Computed values

formula & symmetry & method & DD-r2SCANH minimum direct gap minus fundamental gap [eV] \\
\hline
calcium mercury selenide (Ca4HgSe5) & R3m & DD-r2SCANH with spin-orbit coupling & 0.00 \\
ordered ZnSe0.75S0.25 & R3m & DD-r2SCANH with spin-orbit coupling & 0.00 \\
Cu2SiS3 & Cmc21 & DD-r2SCANH with spin-orbit coupling & 0.23 \\
TlCu2TaS4 & Ama2 & DD-r2SCANH with spin-orbit coupling & 0.02 \\
Ag2SO3 (silver sulfite) & P21/c & DD-r2SCANH with spin-orbit coupling & 0.04 \\
silver cadmium gallium telluride (AgCdGaTe3) & I-42d & DD-r2SCANH with spin-orbit coupling & 0.00 \\
Sr4Nb2O9 & P-3c1 & DD-r2SCANH with spin-orbit coupling & 0.05 \\
Ti3SnO8 & Immm & DD-r2SCANH with spin-orbit coupling & 0.00 \\
rosiaite-type lead metaantimonate & - & DD-r2SCANH with spin-orbit coupling & 0.40 \\
silver magnesium indium selenide (AgMgInSe3) & Cm & DD-r2SCANH with spin-orbit coupling & 0.02 \\
barium yttrium gallium telluride (Ba2YGaTe5) & Cmc21 & DD-r2SCANH with spin-orbit coupling & 0.00 \\
Mg2ZnBN3 & P63/mmc & DD-r2SCANH with spin-orbit coupling & 0.00 \\